Calculated properties

| Crystal | System | Functional | Remark | ¹⁷O C_Q [MHz] |
|---|---|---|---|---|
| amorphous InGaZnO$_4$ with a low mass density of 5.24 g cm⁻³ | O atom (bonded to 1 In, 1 Ga and 1 Zn at 1.83 to 2.04 Å), defect-free, quenched sample 8 | r²SCAN with semicore states | such values missed their lab check; a learned potential made the glass | 6.06 |